DFT results

compound & space group & theory & shear modulus of elasticity [GPa] & Young modulus [GPa] \\
\hline
BaN$_6$OP$_2$Si$_2$ & #31 & DFT-r2SCAN & 91 & 221 \\
LiBaPO4 & P63 & DFT-r2SCAN & 36 & 93 \\
Sr2CuO2Br & R-3m & DFT-r2SCAN & 20 & 54 \\
BaHo$_2$O$_5$Pd & #127 & DFT-r2SCAN & 73 & 189 \\
LuNdO$_2$Se & #58 & DFT-r2SCAN & 59 & 151 \\
β-tantalum oxynitride & #14 & DFT-r2SCAN & 142 & 366 \\
GaGe$_{14}$O$_{32}$V & #8 & r2SCAN+rVV10 & 139 & 350 \\
aluminum antimonate & #109 & DFT-r2SCAN & 131 & 328 \\
hexagonal yttrium oxide sulfide & #164 & DFT-r2SCAN & 71 & 179 \\
HfO$_2$Zr & #157 & DFT-r2SCAN & 133 & 331 \\
La$_2$LuO$_6$Sc & #146 & DFT-r2SCAN & 49 & 131 \\
IrPS & #198 & DFT-r2SCAN & 139 & 341 \\
BaLi$_2$O$_2$ & #62 & DFT-r2SCAN & 32 & 85 \\
MgN$_2$Zr & #141 & DFT-r2SCAN & 142 & 345 \\
CuRu$_2$Sn$_3$Ta$_3$ & #9 & DFT-r2SCAN & 72 & 189 \\
Al$_3$CoO$_6$ & #148 & DFT-r2SCAN & 162 & 401 \\
Ce$_2$NOP & #156 & DFT-r2SCAN & 64 & 164 \\
AsO$_5$Ta & #19 & DFT-r2SCAN & 45 & 108 \\
B$_2$P$_4$W & #186 & DFT-r2SCAN & 135 & 318 \\
cubic perovskite BaO$_3$Pa & - & DFT-r2SCAN & 56 & 145 \\
AlTaN2 & P63/mmc & DFT-r2SCAN & 252 & 598 \\
BeSiSr & #194 & DFT-r2SCAN & 50 & 118 \\
Pd3Ag2S & P4132 & DFT-r2SCAN & 23 & 66 \\
O$_3$SnTl$_2$ & #63 & DFT-r2SCAN & 10 & 26 \\